Calculated properties

We ran r²SCAN with HSE06 band edges on the Pd_i defect in ordered Mg0.25Zn0.75Se in P-43m, cubic (alloy with ordered site occupancies) (remark: a lower state may be missing; a charge may not be stable) and found that its q_max (stable charge states) is 2 e.
We ran PBEsol on r²SCAN geometries on Mo in solid solution in N3 Nb4 in I4/mmm, tetragonal (rich limits from the elemental reference phases or the onset of spontaneous vacancy formation, neglecting secondary compound phases) (remark: the same calculation in r2SCAN missed its lab check) and found that its activation energy for Nb-vacancy-mediated diffusion at equilibrium under Nb-rich conditions, referenced to the most stable site is 5.73 eV and its equilibrium activation energy for diffusion by the Nb vacancy mechanism, relative to its most stable site (N-rich limit) is 3.70 eV.
We ran r²SCAN on the (Hf_Y + N_O) complex in cubic yttrium(III) oxide in Ia-3, cubic (charge 0, C1 symmetry, local vibrational mode: the only one) (remark: its lab check passed, but had no case like this) and found that its harmonic wavenumber ν̃ is 707 cm⁻¹ and its harmonic vibrational frequency with the defect's ¹⁴N replaced by ¹⁵N is 690 cm⁻¹.
We ran HSE on the As_i defect in zinc-blende gallium monoarsenide (μ_tot(q = 0) = 1 μB, μ_tot(q = -1) = 0 μB, q = 0 in a metastable atomic configuration) (remark: such barriers missed their lab check, and real ones can be far lower) and found that its ΔE_b for h⁺ capture (Marcus), initial charge state -1 is 0.32 eV.
We ran r²SCAN+rVV10 on the reaction GaCl2* + H* → GaCl* + HCl(g) (elimination from an adsorbed fragment; the group's Cl leaves with the other site's H) at two bonded surface atoms (Al-H and N-GaCl2) on otherwise clean AlN(10-10) (1.23 nm² cell) (remark: the surface rearranged as it relaxed) and found that its net change over the step in the simulation cell's out-of-plane dipole (positive outwards, initial surface to final surface, any gas-phase product removed) is 0.01 e Å.
We ran G0W0@ωB97X-D3(BJ)//ωB97X-D3(BJ) on gaseous Ge(vinyl)3 (name: trivinylgermanium) (remark: not checked against measurements) and found that its IE of occupied level 7, numbered from the top with degenerate levels merged is 14.0 eV, its IE of occupied level 8, numbered from the top with degenerate levels merged is 14.9 eV, its IE of occupied level 9, numbered from the top with degenerate levels merged is 15.7 eV, its IE of occupied level 10, numbered from the top with degenerate levels merged is 16.6 eV, its IE of occupied level 11, numbered from the top with degenerate levels merged is 18.9 eV and its IE of occupied level 12, numbered from the top with degenerate levels merged is 19.5 eV.
We ran rev-vdW-DF2//r²SCAN+rVV10 on the removal of one surface atom as TiF4(g) on fluorinated anatase TiO2(001) (4.7 terminal F per nm²) with 4.7 HF per nm² adsorbed on it (1.28 nm^2 surface supercell) (remark: not checked against measurements; a rebuilt layer, which a real surface needn't reach; an upper bound) and found that its lowest removal energy found among the sites, with any ligands supplied by the surface is 1.97 eV.
We ran harmonic transition-state theory on r²SCAN+rVV10//rev-vdW-DF2 on the reaction ScBr3* + Al* → ScBr2* + AlBr* on Al/Sc-terminated Al3Sc(111) precovered with 16.4 Al per nm² (1.16 nm² cell) (remark: the same calculation in rev-vdW-DF2 missed its lab check on clean surfaces' barriers; the surface itself rearranges; the layer rearranges into a lower form than its reference; an adsorbed state may be short-lived; may be too fast, as any rise to the separated fragments isn't counted) and found that its log10 of the forward reaction rate per site in s⁻¹ at unit coverages and 200 °C is 5.0, its log10 of the forward reaction rate per site in s⁻¹ at unit coverages and 300 °C is 6.3 and its log10 of the forward reaction rate per site in s⁻¹ at unit coverages and 400 °C is 7.2.
We ran GGA-PBEsol on the band of the wag of H bonded to Hf and Si (mixed with the bend of SiH bonded to Hf and two O; bend of OH bonded to two Hf; the higher in wavenumber of 2 such; one mode per cell) at the reacting site after the step O-H* + SiH3(NSi2H6) → O-SiH3* + disilazane on hydroxylated monoclinic HfO2(-111) slab carrying 2.3 bridging and 2.3 terminal OH groups per square nanometer (supercell cross-section 1.3 nm²) (remark: not checked against measurements; the product may have lower forms) and found that its I_IR per cell (E ⊥ surface) is 1.1 km/mol.
We ran r²SCAN on orthorhombic antipolar HfO2 (space group No. 61, Pbca) containing aluminum on 6.25% and tantalum on 6.25% of its cation sites (in-plane lattice fixed to the polar phase's (001) plane at +2% biaxial strain, most stable orientation of this phase, one Hf28Al2Ta2O64 special quasirandom structure) (remark: not checked against measurements) and found that its excess energy over the monoclinic thin film is 107.2 meV per formula unit.
We ran rev-vdW-DF2 on the reaction Hf(CH3)(NH2)Cp2* → Hf(NH2)Cp2* + CH3* on Hf/N-terminated HfN(100) and found that its d_TS(Hf-C), breaking bond is 3.90 angstrom, its magnitude of the TS imaginary frequency with the slab atoms held fixed is 159 cm⁻¹, its transition-state net Bader charge of the adsorbate is -1.09 e and its E_ZPE(TS) − E_ZPE(IS) is -0.07 eV.
When the elementary step SiCl3OC(CH3)(CHC(CH3)(O))* → SiCl3* + acac* on Ni/Si-terminated NiSi(010), axis setting b < a < c (acac: acetylacetonate) is calculated with rev-vdW-DF2 (remark: this method missed its lab check; the path may rise further; only an estimate, as no saddle converged), the E_TS relative to the gas-phase reactant is -1.97 eV.
When substitutional zinc on an tantalum site in a-Ru37Ta37N26 (averaged over the different sites) is calculated with RPBE on r²SCAN geometries (remark: not checked against measurements; a learned potential made the glass; other atoms move most in some hops; only 2 sites gave a value; sites were chosen for an easy hop of the host's atom), the E_m (hop into adjacent Ta vacancy) is 0.36 eV and the vacancy-hop activation energy relative to Ta self-diffusion (migration barrier difference minus binding energy) is -0.85 eV.
When an O vacancy in amorphous In-Ga-Zn oxide (In:Ga:Zn = 2:1:2) (Fermi level at the conduction band minimum, against ½O2) is calculated with DD-PBE0 (remark: a learned potential made the glass; not checked against measurements), the formation energy spread (1σ) over sites at charge +2 is 0.58 eV.
We ran r²SCAN+rVV10//rev-vdW-DF2 on the reaction Co(Me-amd)2* → Co(CH3NC(CH3)NCH2)(Me-amd)* + H* on Co/Si-terminated CoSi(100) precovered with 2.6 N(CH3)2 per nm² (1.56 nm² cell, Me-amd: N,N'-dimethylacetamidinate) (remark: the same calculation in rev-vdW-DF2 missed its lab check on clean surfaces' barriers; the energy of spin polarization is rev-vdW-DF2's; the slab's lower magnetic state isn't used; may be bound too weakly, as this method favours another spin) and found that its activation energy (E_a) relative to the adsorbed reactant state is 0.80 eV.
When an H atom (neighbours In at 1.77 Å (which has 4 O), In at 1.91 Å (5 O); nearest O at 2.34 and 2.67 Å) at an O vacancy with one H 3.4 Å away (charge 0; as H on metal; the missing O was bonded to 3 In and 1 Ga; the metals nearest to the vacant site are In at 1.6 Å, Ga at 2.2 Å, In at 2.3 Å, In at 3.3 Å and Ga at 3.6 Å) in amorphous In-Ga oxide (In:Ga = 1:1) is calculated with HSE06 on r²SCAN geometries (remark: not checked against measurements; a learned potential made the glass; this form is never the stable one in HSE06), the isotropic hyperfine coupling a_iso(¹H) is 12.3 MHz, the ¹H HFCC (smallest-magnitude principal component) is 10.8 MHz, the middle eigenvalue of the ¹H hyperfine matrix (ordered by magnitude) is 11.4 MHz and the ¹H HFCC (largest-magnitude principal component) is 14.7 MHz.